Within G0W0@ωB97X-D3(BJ)//ωB97X-D3(BJ), gaseous AlF3(py) (name: trifluoro(pyridine)aluminium) (remark: not checked against measurements) is found to have a negative of the energy of occupied level 2 relative to vacuum, counted from the highest, degenerate levels grouped of 12.0 eV, a negative of the energy of occupied level 3 relative to vacuum, counted from the highest, degenerate levels grouped of 13.0 eV, a negative of the energy of occupied level 4 relative to vacuum, counted from the highest, degenerate levels grouped of 13.5 eV, a negative of the energy of occupied level 5 relative to vacuum, counted from the highest, degenerate levels grouped of 13.9 eV, a negative of the energy of occupied level 6 relative to vacuum, counted from the highest, degenerate levels grouped of 14.3 eV and a negative of the energy of occupied level 7 relative to vacuum, counted from the highest, degenerate levels grouped of 14.3 eV.